First-principles data

[r2SCAN+rVV10] Na6MnTe4 (P63mc): bulk modulus = 22 GPa
[band alignment in G0W0 (on r2SCAN's bands)] AlSiCN (Pmc21), (130) surface: G0W0 ionization potential = 5.62 eV, EA (G0W0) = 2.25 eV
[r2SCAN] Fe3Ni20B6 (Fm-3m): shear modulus μ = 98 GPa, tensile modulus = 259 GPa
[G₀W₀@r2SCAN (with r2SCAN's spin-orbit coupling added)] Cd2Hg2Te5Zn (C2): calculated min. direct gap (G0W0, incl. SOC) = 0.82 eV, calculated G0W0+SOC direct–fundamental gap difference = 0.00 eV
[HSE06] monoclinic Ca2Nb2O7: magnetization M = 0.00 μ_B/atom
[r2SCAN] B2O3 (R-3c): shear modulus μ = 18 GPa, tensile modulus = 39 GPa; vs observed: B2O3 (amorphous): Young's modulus = 17 GPa; B2O3 (amorphous, glass): shear modulus = 6.55 GPa (298 K)
[r2SCAN] FeGaMn4 (C2/m), (100)-oriented surface: surface energy γ = 1.92 J/m2
[r2SCAN+U] MgNiSiO4 (Pnma): mass density = 4.04 g cm⁻³, signed distance to the hull of all other phases (positive above) = -13 meV per atom